Computed values

MgZn3S2Te2 in P3m1, neutral Te vacancy (site 1 of 4), 48-atom cell, from the pure elements
functional: PET-OMat-S (machine-learned potential)
defect formation energy: 2.8 eV

TiRu₃O₈ in P2/m, neutral oxygen vacancy defect (site 2 of 4), 48-atom cell, from the pure elements
functional: r2SCAN+D3(BJ)-ATM
defect formation energy: 3.2 eV

Au₃In₄ in C2/m, neutral gold self-interstitial, 28-atom cell, Au-rich
functional: r2SCAN+D3(BJ)
remark: doubtful: it includes the strain energy of another functional's geometry
defect formation energy: 0.2 eV

PbCdSe₂ in R3m, neutral cadmium vacancy defect, 28-atom cell, from the pure elements
functional: rVV10
remark: doubtful
defect formation energy: 2.6 eV